DFT results

Compound, Symmetry, Case, Method, Remark, Result
hexagonal La2O3, P-3m1, "Al–Si complex (Al_La–Si_La), charge -1, C1 symmetry, local vibrational mode: the 7th highest of 7, mainly a stretch of O-Si", r²SCAN, "its lab check passed, but had no case like this; the structure may be metastable in r2SCAN; may lie within the host's longitudinal optical band", harmonic wavenumber 569 cm-1; harmonic wavenumber (³⁰Si in place of ²⁸Si at the defect's Si) 565 cm-1; harmonic wavenumber (¹⁸O in place of ¹⁶O at an O 1.78 Å from the defect's Si) 558 cm-1
Al vacancy near the interface of Si3N4 on polar Al0.25Ga0.75N surfaces, -, "3.9-Å depth in Al0.25Ga0.75N relative to interface 2, (000-1) (N-polar) Al0.25Ga0.75N face adjoining Si3N4, bonded to 4 N atoms", HSE06, one site in one model; a metastable level; the defect moves or rebonds away from this site; this method missed its lab check; includes rebonding, vertical level above valence band of Al0.25Ga0.75N (charge +3 to +2) 2.18 eV; relaxation energy after the vertical transition (charge +3 to +2) 1.06 eV; mass-weighted displacement ΔQ between the charge states (+3/+2) 4.1 amu^½ Å
4H-SiC, -, "vacancy–O complex (V_Si–O_i), at the k site of the Si sublattice, magnetization 1 μB (charge state -1) and 0 μB (charge state -2), metastable geometry in charge state -1", HISS, "the same atoms are lower as another defect; such barriers missed their lab check, and real ones can be far lower", classical capture barrier from the configuration-coordinate curves (electron capture at charge -1) 0.02 eV; Marcus capture barrier (electron capture at charge -1) 0.02 eV
aqueous-phase [Rh(NO3)(H2O)5]2+, -, "octahedral, singlet, ligand bound by 1 O; ligand, in any protonation state: nitrate", ωB97M-V/SMD//B3LYP-D4 with no outer waters, -, intrinsic atomic orbital charge on Rh 1.43 e; intrinsic atomic orbital charge on the NO3 ligand -0.63 e; mean intrinsic atomic orbital charge per water ligand 0.24 e; intrinsic atomic orbital charge on the most positive H 0.456 e